Calculated properties

Formula	Symmetry	System	Functional	Result
rhombohedral Ag$_3$Cu$_4$	R$\bar{3}$m, No. 166	-	WC	DOS within ~0.2 eV of E$_F$ 0.278 states/eV per atom
Cs2NiBr5	I4mm	(100) surface, 7.5 Å film	HISS	IP 7.23 eV
trigonal Rb$_2$LiIrH$_6$(11$\bar{2}$0) surface	P$\bar{3}$m1, No. 164	5.9 Å film	HSE06 hybrid DFT	IP 4.65 eV
tetragonal Cs$_2$RbNbOF$_5$(1 0 0) surface	I4mm, No. 107	13.3 Å film	DFT (PBEsol)	vacuum work function 2.00 eV
monoclinic CaSb$_3$	C2/m, No. 12	neutral antimony self-interstitial (Sb$_{i}$), 32-atom cell, Sb-rich	DFT (PBEsol)	energy of formation 1.57 eV
KNaPdSe2	Cmc21	Ag substituting for Pd, 1 in 6	r2SCAN meta-GGA	computed widest gap in the density of states around E$_F$ 0.519 eV; computed energy gap between occupied and unoccupied states 0.321 eV
rhombohedral CdSnAsSb	R3m, No. 160	indium dopant on a cadmium site (InCd), 1 in 7	DFT (PBEsol)	DOS within ~0.4 eV of E$_F$ 0.140 states/eV per atom
tetragonal Cs$_2$ZnSnTe$_4$	I$\bar{4}$2m, No. 121	gallium dopant on a tin site (GaSn), 1 in 4	DFT (PBEsol)	substitutional energy 0.38 eV